Computed values

Within MACE-MPA-0 (machine-learned potential), orthorhombic intermetallic FeCoNi14 (space group Amm2) is found to have a cell volume per atom of 11.0 A^3/atom.
Within DFT-PBEsol, monoclinic TiNb2NiSi4 (titanium niobium nickel silicide) (space group Pm) is found to have a cell volume per atom of 14.4 A^3/atom.
Within PET-OMat-S (machine-learned potential), rhombohedral Fe6C3N2 (space group R-3m) is found to have a cell volume per atom of 9.4 A^3/atom.
Within AM05, tetragonal Lu2CrAlO6 (lutetium chromium aluminum oxide) (space group P4/mmm) (remark: not the ground state) is found to have a cell volume per atom of 10.2 A^3/atom.
Within MS-PBEl, orthorhombic LaGe (lanthanum monogermanide) (space group Cmcm) is found to have a cell volume per atom of 26.9 A^3/atom.
La2PbHfO6 (space group R3) was studied in hybrid DFT (HSE06), where its cell volume per atom equals 16.2 A^3/atom.
Within DFT (r2SCAN), orthorhombic intermetallic Ba2ZnAl (space group Imm2) (-1.5% equibiaxial strain in (100)) is found to have a cell volume per atom of 31.9 A^3/atom.
Within DFT-PBEsol, monoclinic intermetallic Fe3CoPd2 (space group C2/m) is found to have a cell volume per atom of 12.4 A^3/atom.
monoclinic PtAuS2 (platinum gold sulfide) (space group P2/m) was studied in DFT-PBEsol, where its cell volume per atom equals 19.1 A^3/atom.
Within DFT-PBEsol, cubic Pt3Si (platinum silicide) (space group Pm-3m) is found to have a cell volume per atom of 14.4 A^3/atom.
Within DFT-PBEsol, Hf4ZnC3 (space group P63/mmc) is found to have a cell volume per atom of 14.1 A^3/atom.
MnRu2Sb (space group Fm-3m) was studied in HISS, where its cell volume per atom equals 14.8 A^3/atom.